Simulation summary

r2SCAN+rVV10 predicts that tetragonal In4As3Te [I-42m, No. 121] has a net moment of 0.00 μB per atom.

DFT-PBEsol predicts that tetragonal La3BN3(210) [P4/mmm, No. 123] has a work function of 2.35 eV.

DFT (r2SCAN) gives the (100) surface of MgAl3SnN5 [I-4] an ionization potential of 4.96 eV.

DFT (r2SCAN) predicts that Nb3W5 [Im-3m] has a bulk modulus of 266 GPa.

hybrid DFT (HSE06) gives orthorhombic ordered AgBiSe0.5S1.5 [Imm2, No. 44] a theoretical band gap of 0.48 eV.

a learned potential, on slabs that it relaxed and DFT didn't gives hexagonal Pb2Ta2Sc3B8 [P-6m2, No. 187] a mean surface energy of the equilibrium shape, from slabs that a learned potential relaxed and DFT didn't of 0.98 J/m², a share of the equilibrium shape on its main form of face, from slabs that a learned potential relaxed and DFT didn't of 72 %, a flatness of the equilibrium shape, from slabs that a learned potential relaxed and DFT didn't of 4.84, an elongation of the equilibrium shape, from slabs that a learned potential relaxed and DFT didn't of 1 and a sphericity of the equilibrium shape, from slabs that a learned potential relaxed and DFT didn't of 0.62.

r2SCAN+rVV10 gives TlInS2 [P212121] an energy of formation of -0.66 eV per atom.

DFT (r2SCAN) gives hexagonal MnCa6N5(10-12) [P6_3/mcm, No. 193] an ionization potential of 2.13 eV.

DFT (r2SCAN) predicts that GeAs2O7 [P21/c] has an energy of formation of -1.34 eV per atom.

hybrid DFT (HSE06) predicts that monoclinic AcBaSiO3N [P2_1/c, No. 14] has a theoretical band gap of 4.21 eV.

r2SCAN+rVV10 predicts that triclinic MgRb4O3 [P-1, No. 2] has a density of 3.93 g/cm³, an energy above competing phases of 49 meV/atom and a cohesive energy of 3.26 eV/atom.

r2SCAN+rVV10 gives rhombohedral FeTb7I12 [R-3, No. 148] (remark: 4f levels left out) a theoretical band gap of 0.14 eV.